indium gallium zinc oxide in No. 10, Rh replacing Ga (RhGa), Ga and Zn ordered in rows, charge +1, spin 1/2, about Cs symmetry, nucleus: In with 6 O at 2.16 to 2.23 Å, 4.98 Å from the atom with the most spin, mean of 2 alike
functional: DD-PBE0 on HSE06 geometries
¹¹⁵In nuclear quadrupole coupling constant: 189 MHz
atomic spin population (Voronoi partitioning): 0.000 electrons

α-cristobalite SiO2(101) with 4.9 single silanols per nm², C atom (in a molecule with no bond to the surface; bonded to 3 H and C; one of 3 alike) of intact adsorbed NEt3, coverage 0.61 per nm²
functional: PBEsol ΔSCF on r2SCAN+rVV10 geometries
remark: its lab check passed, but had no case like this
EB(C 1s) (adsorbate-free surface E_vac = 0, calibrated to one experimental line): 290.36 eV

the gas-phase ion-pair formation e⁻ + ReBr → Re⁺ + Br⁻ + e⁻
functional: ωB97M-V//ωB97X-D3(BJ)
remark: not checked against measurements; a ground state's spin is unsure
thermodynamic energy threshold E_thr at 0 K: 7.05 eV

Si₀.₅Ge₀.₅(001)-(2×1) with H background coverage around the reaction site, fully strained to Si (−2.0%), reaction Ge2H6(g) → GeH3* + GeH3* (dissociative adsorption; GeH3 goes to the Si atom and GeH3 to the Ge atom) at the two atoms of one dimer (bare Si and bare Ge), 2.36 nm² surface cell
functional: RPBE//r2SCAN+rVV10
remark: not checked against measurements; one random arrangement of the alloy
adsorption energy before reaction (negative if bound): 0.20 eV
reaction energy for the lowest-energy site found, from separated reactants to product: -1.41 eV

gas-phase dissociation Si(vinyl)F → Si(vinyl) + F
functional: B2GP-PLYP-D3(BJ)//ωB97X-D3(BJ)
remark: not checked against measurements
bond dissociation energy at 0 K: 6.27 eV

Si(111) covered by 1 ML F (one per top Si atom), etch step (*Si)2SiF2 → the surface without it + SiF2(g) (SiF2 leaving; once the site has reacted with 1 F2), 1.15 nm² surface cell
functional: transition-state theory on HSE06-D3(BJ)//r2SCAN+rVV10
remark: r2SCAN+rVV10 missed its lab check on barriers; a lower path may exist; an adsorbed atom starts beneath the surface; the products lie above the transition state
base-10 logarithm of the rate constant over the barrier, in s⁻¹, at 25 °C: -24.8
base-10 logarithm of the rate constant over the barrier, in s⁻¹, at 250 °C: -7.5
base-10 logarithm of the rate constant over the barrier, in s⁻¹, at 600 °C: 1.7

substrate-free HfO₂ film 6 cation layers thick, cut parallel to the (001) plane of the monoclinic P21/c crystal, with 1 × (3 O → 2 N) substitution on each surface per 26 Å² cell
functional: r2SCAN on r2SCAN+rVV10 geometries
remark: not checked against measurements
γ_surf (mean of both faces, relative to the crystal and free NH3 and H2O at 0 K): 5.1 J/m2
formation energy relative to bulk monoclinic P21/c and gas-phase NH₃ and H₂O at 0 K: 1398.8 meV per cation
ΔE per 3 O → 2 N substitution (vs. bare film, NH₃ in, H₂O out, negative if favorable): 5.485 eV
vacuum-level difference ΔE_vac between the two sides (absolute value): 0.00 eV

decomposition of surface-bound NHN to surface-bound NH and nitrogen adatom on Ir(111)
functional: RPBE//rev-vdW-DF2
remark: not checked against measurements
reaction energy with each species adsorbed separately: -1.02 eV

*NH₃ + *F → *NH₂ + *HF on Rh(211)
functional: harmonic transition-state theory on rev-vdW-DF2
remark: this method missed its lab check on barriers
log10 of the site-normalized backward rate constant in s⁻¹ at unit coverages, 300 °C: 8.5

polar Pca2₁ HfO₂ with anion-site N at 3.12% and charge-compensating O vacancies at 1.56% of the O sites, zero stress, Hf₃₂O₆₁N₂ supercell, homogeneous polarization switching via the tetragonal phase
functional: HSE06 on r2SCAN+rVV10 geometries
remark: not checked against measurements
polarization reversal barrier: 66.8 meV per formula unit

elementary step cyclo[CCHCH₂CHCHCH]* → cyclo[CCHCHCHCHCH]* + H* on the Co(0001) surface
functional: r2SCAN+rVV10//rev-vdW-DF2
remark: the same calculation in rev-vdW-DF2 missed its lab check
forward activation barrier from the adsorbed reactant: 0.58 eV

amorphous phase of In-Ga-Zn-O with 1:3:2 cation stoichiometry, O atom (bonded to 2 Ga and 1 Zn; 2.84 Å from the defect) at an O vacancy holding one H (charge +1; as H on metal; the missing O was bonded to 3 Ga; nearest metals Ga at 1.7 Å, Ga at 1.9 Å, Ga at 2.0 Å, Zn at 3.5 Å and Zn at 3.5 Å)
functional: LAK on r2SCAN geometries
remark: such values missed their lab check; a learned potential made the glass
¹⁷O NMR quadrupolar coupling parameter C_Q: 4.84 MHz